crystal; space group; system; functional; VBM depth below vacuum [eV]
calcite-type gallium borate; R-3c; (10-14) facet; r2SCAN; 7.78
Cl4 Cs2 I2 Pd1; I4/mmm; (101) facet; r2SCAN+rVV10; 6.06
Hg1 Pt2 Te3; P-3m1; (0001) facet; r2SCAN+rVV10; 4.94
O6 Pt2 Ti1; P-31m; (0001) facet; r2SCAN+U; 6.83
Fe1 S1 Se1; P2_1/c; (100) facet, NM calculation; r2SCAN+rVV10; 4.98
As1 Ba1 Rb1 Se4; Pnma; (100) facet; r2SCAN+rVV10; 4.45
Al1 Na1 Te4 Zn2; I-42m; (101) facet; r2SCAN+rVV10; 5.14
F6 Fe1 Li1 Tl2; Fm-3m; (111) facet; r2SCAN; 6.32
InSbTe; Pnma; (001) surface; r2SCAN+rVV10; 5.16
Cl6 K1 V1; C2/c; (10-1) facet; r2SCAN; 7.58
schafarzikite-type MgSb2O4; -; (110) facet; r2SCAN; 6.26
Tl3VO4 (thallium(I) orthovanadate); I-43m; (110) facet; r2SCAN; 5.82
MgPo (magnesium polonide); R-3m; (01-15) facet; r2SCAN+rVV10; 4.81
Al2 P1 Se1; P-3m1; (0001) facet; r2SCAN+rVV10; 5.05
Bi1 O3 Tl3; P2_13; (110) facet; r2SCAN; 4.83
NiSnO3; R3c; (11-20) surface; r2SCAN+U; 6.83
As2 Bi1 Cs5 Si1; Pnma; (001) facet; r2SCAN; 1.80
vaterite-type YBO3; C2/c; (010) surface; r2SCAN; 6.37
Mo1 O6 Sc3; R-3; (11-23) facet; r2SCAN+U; 4.76
GaO (gallium monoxide); I4/mmm; (101) facet; r2SCAN; 5.37
Br1 Ge2; P-3m1; (0001) facet; r2SCAN+rVV10; 5.69
Tl3PO4 (thallium(I) orthophosphate); P6_3; (10-10) facet; r2SCAN; 5.28
B1 Ca2 Cl1 N2; R-3m; (0001) facet; r2SCAN; 6.07
Ag3 Bi2 Na1 Ni4 O24 V6; P-1; (3-10) facet; r2SCAN+U; 6.71
Al7 Fe3 N10; R3m; (11-20) facet; r2SCAN; 4.75
orthorhombic scandium molybdate; -; (100) facet; r2SCAN; 8.46
KNb(BO3)2; R-3; (0001) surface; r2SCAN; 4.95
KVO3 (potassium metavanadate); Pbcm; (120) facet; r2SCAN+U; 7.17
Co1 O4 Ta1; P-42_1m; (110) facet, NM calculation; r2SCAN; 6.92
Al2 Ga3 La2 O12 Y1; I4_1/acd; (110) facet; r2SCAN; 6.35
Ag3 Cu1 Si2 Te6; P-1; (100) facet; r2SCAN+rVV10; 4.90
Ag1 Cu3 Mg4 Sb4; I-4c2; (001) facet; r2SCAN+rVV10; 4.30